First-principles data

Calculations on Ca4MgRu in C2/c with r2SCAN meta-GGA yield an EFG V_zz (Mg) of -0.41 ×10²¹ V/m², an asymmetry parameter of the electric field gradient at Mg of 0.59, a magnitude of C_Q(Mg) of 1.98 MHz, a Mg NQR frequency ν_NQR (highest line) of 0.560 MHz, an EFG V_zz (Ru) of -6.20 ×10²¹ V/m² and an asymmetry parameter of the electric field gradient at Ru of 0.44.

Calculations on Sr3SbO6 in R-3, rhombohedral with r2SCAN meta-GGA yield a mass density of 5.16 g/cm^3.